{"compound": "MgLuCu2", "space_group": "Cmcm", "method": "r2SCAN-L", "remark": "doubtful: it includes the strain energy of another functional's geometry", "energy of formation [eV/atom]": -0.1}
{"compound": "YBO2Se", "space_group": "Cmc2_1", "method": "HSE", "energy of formation [eV/atom]": -2.7}
{"compound": "Zr2PdNi3In2", "space_group": "P-4m2", "method": "r²SCAN", "energy of formation [eV/atom]": -0.5}
{"compound": "Zr8Rh", "space_group": "I4/mmm", "method": "r2SCAN+D3(BJ)", "energy of formation [eV/atom]": -0.1}
{"compound": "ordered Zr0.5Hf0.5PdSi2", "space_group": "Pm", "method": "PET-OMAD-S (machine-learned potential)", "energy of formation [eV/atom]": -0.6}
{"compound": "K2NaLaF6", "space_group": "I4/m", "method": "r²SCAN", "energy of formation [eV/atom]": -3.5}
{"compound": "WTi2S6", "space_group": "C2/m", "method": "PET-OMAD-S (machine-learned potential)", "remark": "doubtful: it includes the strain energy of another functional's geometry", "energy of formation [eV/atom]": -1.1}
{"compound": "Pt2Ni9Ge", "space_group": "I4/mmm", "system": "I4/mmm order with 56% unlike pairs", "method": "SevenNet-l3i5 (machine-learned potential)", "energy of formation [eV/atom]": -0.1}
{"compound": "Hf4RhCu", "space_group": "Cmmm", "method": "DFT-LDA", "energy of formation [eV/atom]": -0.4}
{"compound": "RhPtAl2", "space_group": "Fm-3m", "method": "r²SCAN", "energy of formation [eV/atom]": -1.1}
{"compound": "Ag2FeCuAs2O8", "space_group": "P-4", "method": "HSE", "remark": "doubtful: it relaxed to a cell whose proportions differ from the given one's by over 8%", "energy of formation [eV/atom]": -1.0}
{"compound": "Sn3HfS3Se5", "space_group": "P3m1", "method": "r2SCAN+rVV10", "energy of formation [eV/atom]": -0.8}
{"compound": "LaScAl2O6", "space_group": "P-3m1", "method": "GGA-PBEsol", "energy of formation [eV/atom]": -3.2}
{"compound": "KLiCdO2", "space_group": "C2/m", "method": "r2SCAN+rVV10", "energy of formation [eV/atom]": -1.6}
{"compound": "Ta3Co7FeAl", "space_group": "P3m1", "method": "r²SCAN", "energy of formation [eV/atom]": -0.2}
{"compound": "MnPt4Cu3", "space_group": "Pmmm", "method": "GGA-PBEsol", "energy of formation [eV/atom]": -0.2}
{"compound": "Ca3BiO6", "space_group": "R-3", "method": "BLYP", "energy of formation [eV/atom]": -2.3}
{"compound": "CaSc2Pt3", "space_group": "P4/mmm", "method": "LAK", "remark": "doubtful: it includes the strain energy of another functional's geometry", "energy of formation [eV/atom]": -1.2}
{"compound": "Nb2Pb", "space_group": "I4/mmm", "method": "PET-MAD-S 1.6 (machine-learned potential)", "energy of formation [eV/atom]": 0.1}
{"compound": "In2Al5As4Sb3", "space_group": "R3m", "method": "r²SCAN", "energy of formation [eV/atom]": -0.4}
{"compound": "ordered Cd0.5Hg0.5Te0.75S0.25", "space_group": "P1", "method": "r2SCAN+D3(BJ)", "remark": "doubtful: it includes the strain energy of another functional's geometry", "energy of formation [eV/atom]": -0.4}
{"compound": "Au6Al", "space_group": "R-3", "method": "mBEEF", "remark": "doubtful: it includes the strain energy of another functional's geometry", "energy of formation [eV/atom]": -0.1}
{"compound": "Mn2N", "space_group": "P-31m", "method": "HSE", "remark": "doubtful", "energy of formation [eV/atom]": -0.1}
{"compound": "YNi3Si2", "space_group": "P6/mmm", "method": "MACE-MPA-0 (machine-learned potential)", "energy of formation [eV/atom]": -0.7}
{"compound": "Co2NiIrAl4", "space_group": "Pmm2", "method": "DFT-LDA", "remark": "doubtful: it includes the strain energy of another functional's geometry", "energy of formation [eV/atom]": -0.7}
{"compound": "BiSe2 (bismuth diselenide)", "space_group": "Ibam", "method": "SevenNet-l3i5 (machine-learned potential)", "remark": "doubtful", "energy of formation [eV/atom]": -0.2}
{"compound": "Ag2CdGeS3Se", "space_group": "Cm", "method": "MACE-MPA-0 (machine-learned potential)", "energy of formation [eV/atom]": -0.3}
{"compound": "ordered Ba0.5Sr0.5S0.5Te0.5", "space_group": "R3m", "method": "r2SCAN+rVV10", "energy of formation [eV/atom]": -2.3}
{"compound": "Zr2ZnO", "space_group": "Cmcm", "method": "GGA-PBEsol", "energy of formation [eV/atom]": -1.5}
{"compound": "PdGa6", "space_group": "P4/mmm", "method": "SOGGA", "energy of formation [eV/atom]": -0.2}
{"compound": "CoNiGe2Si2", "space_group": "R3m", "method": "rMS-RPBEl", "remark": "doubtful: it includes the strain energy of another functional's geometry", "energy of formation [eV/atom]": -0.3}
{"compound": "NaZnBiSb", "space_group": "I4/mmm", "method": "r²SCAN", "energy of formation [eV/atom]": -0.2}